Calculated properties

formula  space group  system  functional  result
InLuS2  P6_3/mmc  -  DFT-r2SCAN  softest optical mode frequency at q = 0 (negative if unstable) 31.44 cm^-1
PbLiTeF  P4/nmm  at p = 6 GPa  DFT-r2SCAN  softest optical mode frequency at q = 0 (negative if unstable) 51.70 cm^-1; average high-frequency dielectric constant 7.407; long-wavelength index of refraction (isotropic average) 2.721